Calculated properties

With HSEsol, we obtain for orthorhombic YSc2In2N5 (Immm) (+1.6% biaxial strain parallel to (001)) a theoretical minimum vertical band gap of 1.887 eV.

With r2SCAN, we obtain for monoclinic Co8Si3Ge (Pm) (AFM, alternating (010) planes) a density of states within about 0.4 eV of the Fermi energy of 0.735 states/eV per atom, a spin polarization near the Fermi level of -0.78 % and a largest atomic spin magnetic moment of 1.194 Bohr magnetons.

Calculations on tetragonal SnSi4Ge5 (I-4) (+1% uniaxial deformation along [100]) with r2SCAN yield a cell volume per atom of 22.7 Å³ per atom.

Calculations on trigonal Si6C5Ge (P3m1) with LDA yield a length of lattice vector a of 3.043 angstrom, a cell length c of 17.27 angstrom, a density of 3.612 g/cc and an average distance from each atom to its closest neighbor of 1.920 angstrom.

With PBE0, we obtain for rhombohedral BeZn3Te4 (R3m) a theoretical minimum vertical band gap of 3.233 eV.

Calculations on SrCaCr2O5 (Pmmm) with PET-OMat-S (machine-learned potential) (remark: not the ground state; without LO-TO splitting) yield a highest-frequency Γ mode without LO–TO splitting of 848 cm^-1.

Calculations on orthorhombic Fe2CoPd3Ni2 (Amm2) with EAM (force field) yield a lowest zone-center optical phonon frequency (negative if imaginary) of 82.51 cm^-1.

Calculations on gallium nitride (GaN) (-0.5% uniaxial deformation along [0001]) with r2SCAN yield an E(ε) − E(0) of 0.341 meV atom⁻¹ and a σ_uniaxial (tensile > 0) of -1.697 GPa.